DFT results

Compound	Symmetry	System	Theory	Remark	Result
low quartz (SiO2)	-	Ge–C complex (Ge_Si–C_Si), charge 0, C1 symmetry, local vibrational mode: the 5th highest of 5, in a phonon gap	r²SCAN	may lie within the host's longitudinal optical band	share of the mode's kinetic energy (on an O 1.40 Å from the defect's C, the lower in share of 2 such) 0.04
h-BN	P6_3/mmc, #194	Gd on the B site (Gd_B)	HSE06	-	highest stable charge 1 e; lowest stable charge -1 e
reaction Ir(MeCp)(cod)* → Ir(cyclo[C(CH2)CHCHCHCH])(cod)* + H* on Ir(111) precovered with 1.2 (MeCp) per nm²	-	1.61 nm² cell, cod: 1,5-cyclooctadiene	rev-vdW-DF2	this method missed its lab check on clean surfaces' barriers	activation barrier from the adsorbed reactant 0.85 eV
wurtzite GaN with Mg on 33.3% of the cation sites and Ta on 16.7% of the cation sites	-	stress-free, one quasi-random Ga24Mg16Ta8N48 cell, uniform polarization reversal through the layered hexagonal structure	HSE06 on r²SCAN+rVV10 geometries	-	calculated band gap (at the transition state) 2.6 eV
neutral Y atom interacting with a neutral Sn atom in vacuum	-	lowest state found, referenced to the free atoms	scalar-relativistic Hartree-Fock	not checked against measurements	interaction energy (0.3 Å apart) 11422.0 eV; interaction energy (0.35 Å apart) 7853.7 eV; interaction energy (0.4 Å apart) 5432.6 eV; interaction energy (0.45 Å apart) 3858.4 eV; interaction energy (0.5 Å apart) 2837.2 eV; interaction energy (0.6 Å apart) 1644.5 eV
amorphous In-Ga-Zn oxide (In:Ga:Zn = 1:1:2)	-	O atom (of a hydroxyl; neighbours Zn at 2.03 Å (which has 4 O), Zn at 2.07 Å (4 O), In at 2.27 Å (6 O); H at 0.988 Å; 0.99 Å from the defect) at interstitial H (charge +1; as a hydroxyl; nearest metals Zn at 2.2 Å, Zn at 2.5 Å, Zn at 2.5 Å, In at 2.7 Å and Zn at 3.1 Å)	HSE06 on r²SCAN geometries	such values missed their lab check; a learned potential made the glass	quadrupole coupling C_Q of ¹⁷O -4.97 MHz; field-gradient asymmetry η 0.23
C vacancy near the interface of SiO2 on 4H-SiC(11-20)	-	in 4H-SiC, 2.2 Å from interface 2, site coordinated by 4 Si	HISS	one site in one model; shallow levels aren't counted; the defect moves or rebonds away from this site	stable charge with the Fermi level at the VBM of 4H-SiC 2 e; stable charge with the Fermi level at the CBM of 4H-SiC 0.00 e
Pt	Fm-3m	free-standing 1.18 nm thick (100) film, 6 atomic layers	r²SCAN on rescaled PBEsol geometries	this method missed its lab check on elements' work functions	work function 5.74 eV
Si (Fd-3m) with Ga on 0.781% of the Si sites (3.9×10²⁰ cm⁻³)	-	periodic array of neutral dopants, at the undoped r2SCAN lattice, no spin-orbit coupling	TASK on r²SCAN geometries	not checked against measurements	dopant scattering potential for holes (rms matrix element times cell volume, between states 0.50 Å⁻¹ apart and 0.23 eV from the band edge) 50 eV Å³
tetragonal (P42/nmc) Hf0.5Zr0.5O2 with Ga on 6.25% of the cation sites and compensating vacancies on 1.56% of the O sites	-	clamped to the polar phase's (111) plane at -1% biaxial strain, in its own lowest orientation, one quasi-random Hf15Zr15Ga2O63 cell	r²SCAN+rVV10	not checked against measurements; the tetragonal cell is distorted, and is tetragonal only on average	mean optical permittivity 4.85
theta-Al2O3 (001) slab model (space group C2/m, 6 cation layers, no substrate)	-	orientation referred to a 11.8 Å × 2.9 Å × 5.6 Å cell, 2×1 periodic cell, after adsorption of 2 NH3 per 34 Å² on each face	r²SCAN+rVV10	not checked against measurements; sensitive to the arrangement of H; the k-mesh can miss a band edge	electron affinity (from the bulk band edge, mean of both faces) 0.56 eV
La-doped m-HfO2 (P21/c), 12.5 cat% La, with 3.12% compensating O vacancies	-	εxx = εyy = -2% referred to the polar phase's (001) plane, this phase's own lowest-energy orientation, one SQS realization, Hf28La4O62	r²SCAN+rVV10	not checked against measurements	mean static permittivity (at fixed strain) 18.6; static permittivity normal to the film (at fixed strain, with its long axis along the film's normal and its twofold axis in the film's plane) 16.6; mean optical permittivity 4.56; lowest principal static permittivity (at fixed strain) 16.5; middle principal static permittivity (at fixed strain) 18.5; highest principal static permittivity (at fixed strain) 20.8
neutral I atom interacting with a neutral Xe atom in vacuum	-	lowest-lying state found, taken as positive with the positive pole at Xe	scalar-relativistic r²SCAN	-	dipole moment (1.4 Å apart) 0.93 D; dipole moment (1.5 Å apart) 0.23 D; dipole moment (1.6 Å apart) 0.33 D; dipole moment (1.8 Å apart) 0.35 D; dipole moment (2 Å apart) 1.00 D; dipole moment (2.2 Å apart) 1.84 D
neutral Ru atom interacting with a neutral I atom in vacuum	-	lowest electronic state found, classical scattering, repulsive part of the potential, vs. center-of-mass energy	scalar-relativistic ωB97M-V	not checked against measurements	momentum-transfer cross section (at 100 eV) 5.45 Å²; momentum-transfer cross section (at 300 eV) 3.53 Å²; momentum-transfer cross section (at 1000 eV) 1.96 Å²; momentum-transfer cross section (at 3000 eV) 1.07 Å²
Mo (110), bare	-	MoCl5 adsorbed on a full inhibitor layer of trimethoxy(propyl)silane (bound by Si(nPr)(OMe)3 → SiC5H13O2* + CH2O* + ½ H2; 2.0 per nm²), less one molecule per cell,, slab cell with a surface area of 1.54 nm²	r²SCAN+rVV10	-	shortest distance from the molecule's Cl to the surface's Mo 2.52 Å; shortest distance from the molecule's Mo to the surface's Mo 2.53 Å; height of the precursor's Mo above the undisturbed layer's top heavy atom -3.2 Å; net Bader charge of the adsorbed molecule -2.09 e
gaseous GaMe(dmae)	-	name: (2-dimethylaminoethoxo)(methyl)gallium	binary-encounter-Bethe (BEB) theory on Hartree-Fock orbitals with an ωB97M-V threshold	not checked against measurements	peak total electron-impact ionization cross section 19.6 Å²; electron energy at the peak of the ionization cross section 79 eV
HfO2(-111) (monoclinic, fluorinated, F coverage 18.3 nm⁻²)	-	surface F atom (bonded to 2 Hf; 0.1 Å above the adsorbate-free surface's top heavy atom; one of 2 alike) beside reacted F2 (split into 2 × F (on Hf)), adsorbate coverage of 0.76 per nm²	PBEsol ΔSCF on r²SCAN+rVV10 geometries	its lab check passed, but had no case like this; the surface is metastable, as it has a lower form; other products may be lower	core-level F 1s binding energy (from the vacuum level of the adsorbate-free surface, calibrated to one measured line) 693.13 eV
the gas-phase dissociative ionization e⁻ + RhCp(CO)(py) → RhCp(py) + CO⁺ + 2 e⁻	-	py: pyridine	ωB97M-V//ωB97X-D3(BJ)	not checked against measurements	thermochemical threshold energy at 0 K 15.46 eV
amorphous Ta2O5 with 4.7 OH/nm²	-	reaction O-H* + HfCl4 → O-HfCl3* + HCl, slab cell with a surface area of 1.27 nm²	ωB97M-V//r²SCAN+rVV10	not checked against measurements; one patch of a glass that a learned potential made; other bonds change too; the slab has a lower form	reaction energy (from the separated reactants to the separated products) -1.63 eV; desorption energy of the gaseous product 0.23 eV
the reaction CCCCC* → CCCC* + C* on Ru(10-15)	-	-	r²SCAN+rVV10//rev-vdW-DF2	the same calculation in rev-vdW-DF2 missed its lab check	activation barrier from the adsorbed reactant 1.09 eV
low-density amorphous structure of InGaZnO4 at 4.75 grams per cubic centimetre	-	O atom (bonded to 1 In and 2 Zn; 3.03 Å from the defect) at interstitial H (charge -1; as a hydroxyl; nearest metals Ga at 2.3 Å, Zn at 2.5 Å, Ga at 2.7 Å, Ga at 2.8 Å and Zn at 3.0 Å)	HSE06 on r²SCAN geometries	such values missed their lab check; a learned potential made the glass; it may ionize in a larger cell; metals trap two of the electrons, and in HSE06 such forms are almost never as stable as charge +1; includes a lasting rearrangement of the glass	quadrupole coupling C_Q of ¹⁷O 4.36 MHz
Pd(100) substrate with a pseudomorphic Al coating	-	3 ML	r²SCAN+rVV10	the slab's magnetism may be an artefact	work function 4.44 eV; shortest distance from the first layer to substrate Pd 2.55 Å; Bader charge per atom of the first layer 1.28 e; magnitude of the top layer's Hirshfeld spin moment per atom 0.00 μB
C2H5F → C2H5 + F (gas phase)	-	parent molecule: fluoroethane	ωB97M-V//ωB97X-D3(BJ)	not checked against measurements	bond dissociation energy at 0 K 4.83 eV
dissociative electron ionisation of an isolated AlBr3(C2H4) molecule giving neutral AlBr2(C2H4), Br⁺ and 2 outgoing electrons	-	-	CCSD(T)//ωB97X-D3(BJ)	not checked against measurements	thermochemical threshold energy at 0 K 15.39 eV